{"formula": "low quartz (silicon dioxide)", "case": "nearest-neighbor Mg_Si–S_O pair, charge -1, spin 1/2, about C1 symmetry, nucleus: S with 1 Si at 2.08 Å and 1 Mg at 2.53 Å, part of the defect and with the most spin", "xc": "hybrid DFT (HSE06)", "remark": "the isotropic part lacks core polarization", "³³S HFC tensor principal component (smallest in magnitude) [MHz]": -50.7, "³³S HFC tensor principal component (intermediate in magnitude) [MHz]": -51.0, "largest-magnitude principal component of A(³³S) [MHz]": 179}
{"formula": "baddeleyite-type hafnia", "case": "nearest-neighbor S_O–Ti_Hf pair, charge +1, spin 1/2, on the O site with 3 Hf at a mean 2.08 Å, about C1 symmetry, nucleus: S with 1 O at 2.27 Å, 1 Ti at 2.32 Å and 3 Hf at 2.49 to 2.87 Å, part of the defect and with the most spin", "xc": "hybrid DFT (HSE06)", "remark": "this charge is never the stable one; the isotropic part lacks core polarization", "³³S HFC tensor principal component (smallest in magnitude) [MHz]": -10.7, "³³S HFC tensor principal component (intermediate in magnitude) [MHz]": -11.1, "largest-magnitude principal component of A(³³S) [MHz]": 147}